compound; system; method; result
third transition state in the aqueous cleavage of the Ge-Ge bond of GeH2(OH)-GeH3 (a cluster model of germanium) by F⁻ with NH4⁺; "3 further explicit waters, etchant at 1 mol/L, its parts already together, associative path; at this point: H transfer"; B3LYP-D4/C-PCM; "interatomic distance r(Ge-Ge) for the bond to the departing group 4.209 Å; modulus of the imaginary frequency ωi 1397 1/cm"
second transition state in the aqueous cleavage of the Ge-Ge bond of Ge(OH)2F-GeH3 (a cluster model of germanium) by OH⁻; "3 further explicit waters, etchant at 1 mol/L, associative path; at this point: Ge-Ge breaks"; B3LYP-D4/C-PCM; "interatomic distance r(Ge-Ge) for the bond to the departing group 3.451 Å; modulus of the imaginary frequency ωi 88 1/cm"
first intermediate in the aqueous cleavage of the Ge-Ge bond of GeH2-Ge on an edge of a ten-atom cage cut from germanium and capped with H, as on a (100) face (a cluster model of germanium) by F⁻; "3 further explicit waters, etchant at 1 mol/L, direct path with no adduct; at this point: with the bond broken and a new group on the center"; B3LYP-D4/C-PCM; "interatomic distance r(Ge-Ge) for the bond to the departing group 4.614 Å; germanium–fluorine distance in the new bond 1.851 Å; angle between the newly formed bond and the leaving-group bond 129 degrees"